Calculations on an m-Hf0.5Zr0.5O2 (111) slab in vacuum (P21/c, 5 cation layers) (Hf and Zr in alternate planes, with 4 × (O replaced by 2 F) on each face per 49 Å² cell) with one-shot HSE06 on r²SCAN+rVV10 orbitals and geometries (remark: not checked against measurements; the k-mesh can miss a band edge) yield an E_ea relative to the bulk conduction-band edge (mean of both sides) of 5.13 eV.